{"formula": "ZnO (P63mc) at a doping level of 1.2×10²¹ cm⁻³ (2.78% substitution of Zn by Mo)", "case": "periodic array of neutral dopants, at the undoped r2SCAN lattice, site symmetry 3m, no spin-orbit coupling", "xc": "HSE06 on r2SCAN geometries", "remark": "this method missed its lab check", "optical effective mass for E ∥ c (pure host, rigid bands, equal electron count) [m0]": 0.520, "optical effective mass perpendicular to the c axis (undoped host, rigid bands, same electron concentration) [m0]": 0.540}
{"formula": "B-doped 4H-SiC (P6₃mc, 1.56% of Si sites substituted, 7.6×10²⁰ cm⁻³)", "case": "periodic array of neutral dopants, site beside 4 C (hexagonal), at the undoped r2SCAN lattice, site symmetry 3m, no spin-orbit coupling", "xc": "LAK on r2SCAN geometries", "remark": "the same calculation in HSE06 missed its lab check; another form is close in energy, and other methods may prefer it", "optical mass for E ∥ c in the rigid-band model of the undoped crystal at matched hole density [m0]": 1.04, "Drude optical mass transverse to c for the rigid valence bands of the undoped host with the same number of holes [m0]": 1.12}
{"formula": "4H-SiC (P63mc) with P on 0.781% of the C sites (3.8×10²⁰ cm⁻³)", "case": "periodic array of neutral dopants, site beside 4 Si (quasi-cubic), at the undoped r2SCAN lattice, site symmetry 3m, no spin-orbit coupling", "xc": "TASK on r2SCAN geometries", "remark": "the same calculation in HSE06 missed its lab check; another form is close in energy, and other methods may prefer it", "optical effective mass for E ∥ c (pure host, rigid bands, equal electron count) [m0]": 0.404, "optical effective mass perpendicular to the c axis (undoped host, rigid bands, same electron concentration) [m0]": 0.384}
{"formula": "GaN (P63mc) with Mg on 6.25% of the Ga sites (2.7×10²¹ cm⁻³)", "case": "periodic array of neutral dopants, at the undoped r2SCAN lattice, no spin-orbit coupling", "xc": "DFT (r2SCAN)", "remark": "the same calculation in HSE06 missed its lab check", "optical mass for E ∥ c in the rigid-band model of the undoped crystal at matched hole density [m0]": 1.42, "Drude optical mass transverse to c for the rigid valence bands of the undoped host with the same number of holes [m0]": 1.44}
{"formula": "P42/mnm SnO₂ containing 5.7×10²⁰ W atoms/cm³ in place of 2.08% of the Sn atoms", "case": "periodic array of neutral dopants, at the undoped r2SCAN lattice, no spin-orbit coupling", "xc": "TASK on r2SCAN geometries", "remark": "the same calculation in HSE06 missed its lab check; dopant states pin the Fermi level, so the carrier count is an estimate", "optical effective mass for E ∥ c (pure host, rigid bands, equal electron count) [m0]": 0.304, "optical effective mass perpendicular to the c axis (undoped host, rigid bands, same electron concentration) [m0]": 0.368}
{"formula": "InGaZnO₄:Si (R3m, 25% substitution on the In site, [Si] = 3.1×10²¹ cm⁻³)", "case": "crystal with Ga and Zn in separate layers, periodic array of neutral dopants, at the undoped r2SCAN lattice, no spin-orbit coupling", "xc": "DFT (r2SCAN)", "remark": "the same calculation in HSE06 missed its lab check", "optical effective mass for E ∥ c (pure host, rigid bands, equal electron count) [m0]": 1.01, "optical effective mass perpendicular to the c axis (undoped host, rigid bands, same electron concentration) [m0]": 0.561}
{"formula": "2H-MoSe₂ (P63/mmc) with a substitutional Nb_Mo density of 3.2×10²⁰ cm⁻³ (2% of the Mo sublattice)", "case": "bulk layered crystal, periodic array of neutral dopants, at the undoped r2SCAN+rVV10 lattice, no spin-orbit coupling", "xc": "LAK on r2SCAN+rVV10 geometries", "remark": "the same calculation in HSE06 missed its lab check", "optical mass for E ∥ c in the rigid-band model of the undoped crystal at matched hole density [m0]": 1.14, "Drude optical mass transverse to c for the rigid valence bands of the undoped host with the same number of holes [m0]": 0.869}
{"formula": "tellurium-doped Si₃Ge (P-4m2) containing 7.5×10²⁰ cm⁻³ of substitutional Te_Ge (6.25% of that sublattice)", "case": "ordered alloy, periodic array of neutral dopants, at the undoped r2SCAN lattice, no spin-orbit coupling", "xc": "HSE06 on r2SCAN geometries", "remark": "this method missed its lab check", "optical effective mass for E ∥ c (pure host, rigid bands, equal electron count) [m0]": 0.470, "optical effective mass perpendicular to the c axis (undoped host, rigid bands, same electron concentration) [m0]": 0.435}